First-principles data

Within DD-RSH-CAM, Sb-site Be in antimonselite (Sb₂Se₃) (4c site, 6-fold coordinated by selenium, average site–Se distance 2.95 Å) (remark: this method missed its lab check) is found to have a transition level above valence band (+1/-1) of 0.52 eV and a transition level below conduction band (+1/-1) of 0.85 eV. a vacancy of Mo beside O on Te's site in free-standing monolayer 2H-MoTe2 was studied in rev-vdW-DF2 (remark: such values missed their lab check), where its transition level above valence band (-1/-2) equals 1.42 eV, its transition level below conduction band (-1/-2) equals -0.31 eV and its transition level relative to the vacuum level (-1/-2) equals -3.66 eV. Within r2SCAN meta-GGA, a vacancy–Ge defect pair (V_Si–Ge_Si) in α-quartz SiO₂ (most stable geometry for each charge state) (remark: depends on the cell's size; not checked against measurements) is found to have a transition level above valence band (0/-1) of 2.46 eV, a pressure coefficient of the transition level's height above the valence band (0/-1) of -185 meV/GPa and a pressure coefficient of the transition level's depth below the conduction band (0/-1) of 278 meV/GPa. Al-site Mg in luzonite Ga₀.₇₅Al₀.₂₅As (ordered phase of the alloy) was studied in HSE06 + a hydrogenic model with r2SCAN's band mass (remark: not checked against measurements), where its transition level above valence band (0/-1) equals 0.04 eV and its transition level below conduction band (0/-1) equals 1.63 eV. Hf-site Cu in ordered Hf₀.₅Zr₀.₅O₂ (space group Cmmm) was studied in G0W0 from r2SCAN + r2SCAN relaxation energies (remark: less sure for a partly filled d or f shell; the host's gap may be too narrow; a doubtful quasiparticle; not converged with the cell's size; not checked against measurements), where its transition level above valence band (-2/-3) equals 4.68 eV. Within HSE06 hybrid DFT, a Li–Fe defect pair (Liᵢ–Fe_Ga) in monoclinic Ga₂O₃ (most stable geometry for each charge state) (remark: the pair may not be bound; not checked against measurements) is found to have a transition level above valence band (+2/+1) of 0.32 eV, a pressure coefficient of the transition level's height above the valence band (+2/+1) of 14 meV/GPa and a pressure coefficient of the transition level's depth below the conduction band (+2/+1) of 32 meV/GPa. A vacancy–Sb defect pair (V_Si–Sb_Si) in c-Si (most stable geometry for each charge state) was studied in HSE06 hybrid DFT (remark: the spin is unsure), where its transition level above valence band (+1/0) equals 0.21 eV, its pressure coefficient of the transition level's height above the valence band (+1/0) equals -15 meV/GPa and its pressure coefficient of the transition level's depth below the conduction band (+1/0) equals -3 meV/GPa. Within G0W0 from r2SCAN + r2SCAN relaxation energies, N-site Si in wurtzite GaN (remark: an unsure finite-size correction; the host's gap may be too narrow; not converged with the cell's size; not checked against measurements) is found to have a transition level above valence band (+5/+3) of 0.64 eV. Within HSE06 hybrid DFT, Os on Ti's site in rutile TiO2 (space group P42/mnm) (net spin 0 μB at charge +4 and 1 μB at charge +3) (remark: an unsure charge correction; depends on the cell's size) is found to have a transition level above valence band (+4/+3) of 0.70 eV and a transition level below conduction band (+4/+3) of 2.72 eV. Ga-site Na in ordered Ga₀.₅Al₀.₅Sb (space group P-4m2) (ordered phase of the alloy) was studied in HSE06 hybrid DFT (remark: spin-orbit coupling matters here, and is left out; may be too deep), where its transition level above valence band (0/-1) equals 0.13 eV, its transition level below conduction band (0/-1) equals 0.97 eV, its transition level above valence band (-1/-2) equals 0.52 eV and its transition level below conduction band (-1/-2) equals 0.58 eV. A N–Hf defect pair (N_O–Hf_La) in A-type La₂O₃ (most stable geometry for each charge state) was studied in DD-r2SCAN (remark: its two charges lie on unlike sites or axes; not checked against measurements), where its transition level above valence band (0/-1) equals 5.42 eV, its pressure coefficient of the transition level's height above the valence band (0/-1) equals 3 meV/GPa and its pressure coefficient of the transition level's depth below the conduction band (0/-1) equals 0 meV/GPa. A vacancy–Ga defect pair (V_Sb–Ga_Sb) in zinc-blende GaSb (most stable geometry for each charge state) was studied in DD-r2SCAN (remark: not checked against measurements), where its transition level above valence band (0/-1) equals 0.00 eV, its pressure coefficient of the transition level's height above the valence band (0/-1) equals -2 meV/GPa and its pressure coefficient of the transition level's depth below the conduction band (0/-1) equals 147 meV/GPa. Ru in an interstitial position in zircon-type ZrSiO₄ was studied in HSE06 hybrid DFT (remark: a lower state may be missing; less sure for a partly filled d or f shell; the host's gap may be too narrow; this method missed its lab check), where its transition level above valence band (+4/+3) equals 0.48 eV, its transition level below conduction band (+4/+3) equals 5.98 eV, its transition level above valence band (+3/+2) equals 1.81 eV, its transition level below conduction band (+3/+2) equals 4.65 eV, its transition level above valence band (0/-2) equals 5.07 eV and its transition level below conduction band (0/-2) equals 1.39 eV. Au in an interstitial position in ordered ZnSe₀.₂₅S₀.₇₅ (space group P-43m) (ordered phase of the alloy) was studied in r2SCAN with HSE06 band edges (remark: a lower state may be missing; spin-orbit coupling matters here, and is left out; less sure for a partly filled d or f shell; the host's gap may be too narrow), where its transition level above valence band (+1/-1) equals 2.64 eV and its transition level below conduction band (+1/-1) equals 0.40 eV. A vacancy–C defect pair (V_Ga–C_As) in cubic GaAs (spin magnetic moments of 2 and 1 μB in charge states -2 and -3, respectively) was studied in HISS (remark: the pair isn't bound at some charges; this method missed its lab check), where its transition level above valence band (-2/-3) equals 0.88 eV and its transition level below conduction band (-2/-3) equals 0.84 eV. Within HSE06 hybrid DFT, Re on In's site in free-standing monolayer InSe (remark: such values missed their lab check) is found to have a transition level above valence band (+1/0) of 0.79 eV, a transition level below conduction band (+1/0) of 1.48 eV, a transition level relative to the vacuum level (+1/0) of -5.65 eV, a transition level above valence band (0/-1) of 2.01 eV, a transition level below conduction band (0/-1) of 0.26 eV and a transition level relative to the vacuum level (0/-1) of -4.42 eV. Vanadium (V, which isn't a vacancy) on Si's site in Si2CN4 (space group Aea2) was studied in G0W0 from r2SCAN + r2SCAN relaxation energies (remark: less sure for a partly filled d or f shell; the host's gap may be too narrow; not converged with the cell's size; not checked against measurements), where its transition level above valence band (+1/0) equals 2.17 eV. A vacancy–B defect pair (V_N–B_Al) in 2H-AlN (spin magnetic moments of 1 and 0 μB in charge states 0 and -1, respectively) was studied in HSE06 hybrid DFT, where its transition level above valence band (0/-1) equals 4.73 eV and its transition level below conduction band (0/-1) equals 0.86 eV. P in an interstitial position in ordered GeSe₀.₇₅S₀.₂₅ (space group P-1) (ordered phase of the alloy) was studied in r2SCAN+rVV10 with HSE06 band edges (remark: a lower state may be missing; a charge may not be stable), where its transition level above valence band (+3/+2) equals 0.08 eV, its transition level below conduction band (+3/+2) equals 1.38 eV, its transition level above valence band (+2/-1) equals 0.12 eV and its transition level below conduction band (+2/-1) equals 1.33 eV. Al-site Y in rhombohedral perovskite LaAlO₃ was studied in r2SCAN with HSE06 band edges + a polaron self-interaction correction (remark: r2SCAN misplaces the host's 4f levels; less sure for a partly filled d or f shell; the host's gap may be too narrow), where its transition level above valence band (+1/0) equals 0.68 eV and its transition level below conduction band (+1/0) equals 4.64 eV. Ru in an interstitial position in ordered Mg₀.₅Zn₀.₅Se (space group P-4m2) (ordered phase of the alloy) was studied in G0W0 from r2SCAN + r2SCAN+rVV10 relaxation energies (remark: a lower state may be missing; less sure for a partly filled d or f shell; the host's gap may be too narrow; not converged with the cell's size; not checked against measurements), where its transition level above valence band (+2/+1) equals 1.55 eV. Within DD-r2SCAN, a vacancy of O in wurtzite BeO (space group P63mc) (net spin 0 μB at charge +2 and 1 μB at charge +1) is found to have a transition level above valence band (+2/+1) of 5.21 eV and a transition level below conduction band (+2/+1) of 6.51 eV. Within r2SCAN+rVV10+SOC, paired Nb_W and F_S substitutionals at adjacent sites in free-standing monolayer 2H-WS₂ (remark: such values missed their lab check) is found to have a transition level above valence band (0/-1) of 1.77 eV, a transition level below conduction band (0/-1) of -0.06 eV and a transition level relative to the vacuum level (0/-1) of -3.95 eV. Sr on Ta's site in Ta3N5 (space group Cmcm) (on the 4c site with 6 N neighbours at a mean 2.08 Å) was studied in r2SCAN with HSE06 band edges (remark: not converged with the cell's size), where its transition level above valence band (+1/0) equals 0.36 eV and its transition level below conduction band (+1/0) equals 1.91 eV. Ge-site Nb in rutile GeO₂ (space group P4₂/mnm) (most stable geometry for each charge state) was studied in HSE06 hybrid DFT (remark: not checked against measurements), where its transition level above valence band (+1/0) equals 2.90 eV, its pressure coefficient of the transition level's height above the valence band (+1/0) equals 4 meV/GPa and its pressure coefficient of the transition level's depth below the conduction band (+1/0) equals 48 meV/GPa. P-site Si in ordered In₀.₂₅Al₀.₇₅P (space group P-43m) (ordered phase of the alloy) was studied in r2SCAN with HSE06 band edges (remark: the host's gap may be too narrow; this method missed its lab check), where its transition level above valence band (+1/0) equals 0.22 eV, its transition level below conduction band (+1/0) equals 2.18 eV, its transition level above valence band (0/-1) equals 0.77 eV and its transition level below conduction band (0/-1) equals 1.63 eV. Within HSE06 hybrid DFT, a vacancy on the Te sublattice in zinc-blende CdTe (spin magnetic moments of 1 and 0 μB in charge states +1 and 0, respectively) (remark: one charge is never the lowest (negative U)) is found to have a transition level above valence band (+1/0) of 0.62 eV and a transition level below conduction band (+1/0) of 0.90 eV. Within r2SCAN meta-GGA, Al on Ga's site next to Li on Zn's site in InGaZnO4 (space group P2/m) (with its cations ordered, net spin 1 μB at charge 0 and 0 μB at charge -1) (remark: the pair isn't bound at some charges; depends on the cell's size; this method missed its lab check) is found to have a transition level above valence band (0/-1) of 0.09 eV and a transition level below conduction band (0/-1) of 1.70 eV. Within HSE06 on r2SCAN geometries, an extra Mn atom in amorphous InGaZnO4 (mean over cells' lowest sites) (remark: not checked against measurements; a learned potential made the glass) is found to have a transition level above valence band (+4/+3) of 0.65 eV. A vacancy–Al defect pair (V_N–Al_Si) in sinoite (Si₂N₂O) (most stable geometry for each charge state) was studied in HSE06 hybrid DFT (remark: not checked against measurements), where its transition level above valence band (0/-1) equals 4.16 eV, its pressure coefficient of the transition level's height above the valence band (0/-1) equals 35 meV/GPa and its pressure coefficient of the transition level's depth below the conduction band (0/-1) equals 23 meV/GPa. A vacancy–Ti defect pair (V_O–Ti_Hf) in monoclinic HfO₂ (4-fold Hf-coordinated O site, mean distance 2.20 Å, total magnetic moment 1 μB for q = -1 and 2 μB for q = -2) was studied in HISS (remark: this method missed its lab check), where its transition level above valence band (-1/-2) equals 5.78 eV and its transition level below conduction band (-1/-2) equals 0.80 eV. Within r2SCAN meta-GGA, In-site Zn in bixbyite In₂O₃ (6-fold O-coordinated In site, mean distance 2.19 Å, total magnetic moment 2 μB for q = +1 and 1 μB for q = 0) (remark: the same atoms are lower as another defect; this method missed its lab check) is found to have a transition level above valence band (+1/0) of 0.00 eV and a transition level below conduction band (+1/0) of 1.66 eV.